tetragonal BiAsO$_{4}$ (I4$_{1}$/amd)
functional: r²SCAN
density: 6.76 g/cm³
energy above competing phases: 17 meV/atom
cohesive energy: 4.17 eV/atom
lab value: BiAsO4 (rooseveltite, monazite type, P21/c): density 6.86 g/cm³

hexagonal Bi$_{2}$S$_{3}$ (P6$_{3}$mc)
functional: r2SCAN+D4
density: 6.46 g/cm³
energy above competing phases: 31 meV/atom
lab value: Bi2S3 (bismuthinite, Pnma): density 6.78 g/cm³

SrP2 (P21/m)
functional: r2SCAN+rVV10
density: 3.23 g/cm³
energy above competing phases: 109 meV/atom
cohesive energy: 3.87 eV/atom
states at Fermi level: 0.30 per eV per atom

rhombohedral DyCuS$_{2}$ (R$\bar{3}$m)
functional: r²SCAN
density: 4.76 g/cm³
energy above competing phases: 93 meV/atom

La2Pd3Ge5 (Ibam)
functional: r²SCAN
density: 8.15 g/cm³
energy above competing phases: -24 meV/atom
cohesive energy: 4.78 eV/atom
states at Fermi level: 0.36 per eV per atom

NaCa2Sn2Bi (P4mm), no spin
functional: r²SCAN
density: 5.39 g/cm³
cohesive energy: 2.91 eV/atom
states at Fermi level: 0.309 per eV per atom

hexagonal LaTeF (P6$_{3}$/mmc)
functional: r2SCAN+rVV10
density: 6.59 g/cm³
cohesive energy: 5.63 eV/atom

rhombohedral La$_{2}$TeI$_{2}$ (R$\bar{3}$m)
functional: r2SCAN+rVV10
density: 5.67 g/cm³
energy above competing phases: -5 meV/atom
cohesive energy: 4.51 eV/atom
states at Fermi level: 0.51 per eV per atom

hexagonal ordered Mg$_{0.625}$Hg$_{0.375}$ (P6$_{3}$/mcm)
functional: r2SCAN+rVV10
density: 7.10 g/cm³
energy above competing phases: 3 meV/atom
cohesive energy: 1.64 eV/atom
states at Fermi level: 0.28 per eV per atom

orthorhombic ThB$_{2}$C (Pmma)
functional: GGA-PBE
density: 8.93 g/cm³
energy above competing phases: 14 meV/atom
cohesive energy: 7.17 eV/atom
states at Fermi level: 0.21 per eV per atom

orthorhombic NbNiB$_{2}$ (Pnma)
functional: r²SCAN
density: 7.52 g/cm³
energy above competing phases: -45 meV/atom
cohesive energy: 6.54 eV/atom
states at Fermi level: 0.23 per eV per atom

NiGeSe (P21/c)
functional: r2SCAN+rVV10
density: 7.06 g/cm³
energy above competing phases: -36 meV/atom
cohesive energy: 4.24 eV/atom
states at Fermi level: 0.13 per eV per atom

monoclinic MoO$_{3}$·H$_{2}$O (C2)
functional: GGA-PBEsol
density: 3.58 g/cm³
lab value: H2MoO4 (phase not stated): density 3.112 g/cm³

perovskite TlCrO$_{3}$
functional: r2SCAN+U
density: 9.11 g/cm³
energy above competing phases: 50 meV/atom

hexagonal VWP$_{2}$ (P6$_{3}$/mmc)
functional: r²SCAN
density: 8.89 g/cm³
energy above competing phases: -34 meV/atom
cohesive energy: 5.56 eV/atom
states at Fermi level: 0.56 per eV per atom

tetragonal CaNiZnSi$_{2}$ (I4mm)
functional: r²SCAN
density: 4.46 g/cm³
energy above competing phases: 121 meV/atom
cohesive energy: 3.91 eV/atom
states at Fermi level: 0.32 per eV per atom